First-principles data

At the r2SCAN meta-GGA level, SnHfSi4O12 (C2/c) shows a shear modulus of 56 GPa and a Young's modulus of 140 GPa. According to r²SCAN+rVV10, AlGaSb2 (I-42d) (temperature: 300) has a lattice thermal conductivity in its best direction at 300 K by the Boltzmann equation in r2SCAN of 43.12 W/(m K), a mean lattice thermal conductivity with one isotope of each element at 300 K by the Boltzmann equation in r2SCAN of 43.00 W/(m K), a share of the heat-carrying phonons' scattering that is by four-phonon collisions at 300 K by the Boltzmann equation in r2SCAN of 18.6 %, a free path beyond which half of the heat is carried at 300 K by the Boltzmann equation in r2SCAN of 1279.1 nm, a lattice thermal conductivity along a at 300 K by the Boltzmann equation in r2SCAN of 43.12 W/(m K) and a lattice thermal conductivity along b at 300 K by the Boltzmann equation in r2SCAN of 43.12 W/(m K). At the r2SCAN meta-GGA level, CaCdO2 (P4/mmm) shows a lattice thermal conductivity in its best direction at 300 K by the Boltzmann equation in r2SCAN of 12.58 W/(m K) and a rise in the lattice thermal conductivity in r2SCAN at 300 K with one isotope of each element of 1.3 %. At the r²SCAN, for the best-conducting or the mean polarisation level, Ga5Zn3Ba4 (P-6m2) (remark: above a zero of ε1 at 2.89 eV that is too damped to count) shows an energy of the lowest plasmon for the best-conducting or the mean polarisation of 9.86 eV. According to r2SCAN meta-GGA, Ag3MgLi (P21/m) has a theoretical band gap of 0.00 eV. At the r2SCAN meta-GGA level, KMg5Ga3 (Cmcm) shows a bulk modulus of 34 GPa. At the r2SCAN meta-GGA level, Nb2Sr6O11(2-10) (P1) shows a surface energy of 1.02 J/m2. At the r²SCAN+rVV10 level, 3R-MoTe2 (R3m) shows a net magnetic moment of 0.00 μB/atom. According to strained cells' stresses (r²SCAN+rVV10), Zn2CdTe3 (Imm2) (temperature: 900, bands: hse06, carriers: holes, doping: 19) has a longitudinal modulus, as AMSET was given it of 76 GPa. At the r2SCAN meta-GGA level, GaCuSeS (Pmm2) shows a density of 5.04 g/cm³, an energy above competing phases of 19 meV/atom and a cohesive energy of 3.68 eV/atom. According to r2SCAN meta-GGA, Al4NiSr(150) (Cmcm) (non-spin-polarized) has a surface energy of 1.09 J/m2. At the r²SCAN+rVV10 level, Tm2C2Te (C2/c) shows a volume of 18.8 Å³/atom.